Within DFT (r2SCAN), interstitial Ga near the interface of amorphous SiO2 on amorphous InGaZnO4 (model 2) (0.5 Å into the amorphous InGaZnO4 from interface 2, bonded to 5 O at charge +3, bonded to 1 In + 3 O at charge +1) (remark: one site in one model; a metastable level in HSE06; the glass itself may hold the carrier; includes a wider rearrangement of the stack; the defect moves or rebonds away from this site; not converged with the cell's size; the same calculation in HSE06 missed its lab check) is found to have a trap energy E_T − E_V for the +2/+1 transition, with respect to the a-InGaZnO₄ valence band of 1.10 eV.
Within TASK, an O vacancy next to 2 substitutional N on 2 neighboring O sites, near the interface of amorphous Al₂O₃ on amorphous InGaZnO₄ (in the amorphous Al₂O₃, 0.6 Å away from interface 1) (remark: one site in one model; involves a charge at which two N have bonded as N2 or its anion; includes a wider rearrangement of the stack; an unsure charge correction; the same calculation in HSE06 missed its lab check) is found to have a trap energy E_T − E_V for the +6/0 transition, with respect to the a-InGaZnO₄ valence band of 1.60 eV.
In-on-Hf substitutional defect near the amorphous HfO₂/amorphous InGaZnO₄ heterointerface (1.5 Å deep in the a-HfO₂ layer measured from interface 1, bonded to 6 O) was studied in hybrid DFT (HSE06) (remark: one site in one model; a metastable level; this method missed its lab check), where its trap energy E_T − E_V for the 0/-1 transition, with respect to the a-InGaZnO₄ valence band equals 0.92 eV, its (0/-1) charge transition level below the CBM of amorphous InGaZnO₄ equals 1.70 eV, its trap energy E_T − E_V for the 0/-1 transition, with respect to the a-HfO₂ valence band equals 0.62 eV and its (0/-1) charge transition level below the CBM of amorphous HfO₂ equals 4.94 eV.